formula & space group & method & calculated E_g^dir [eV] & calculated E_g^SOC [eV] \\
\hline
C13H11BF2N2O & P-1 & HSE & 3.41 & 3.39 \\
monoclinic strontium fluoroberyllate (SrBeF4) & P2_1/c, monoclinic & HSE & 9.99 & 9.99 \\
hexagonal F22 O2 Sr1 Zr6 & P6_3mc, hexagonal & HSE & 6.78 & 6.77 \\
InSeCl & P21/c & HSE & 2.90 & 2.85 \\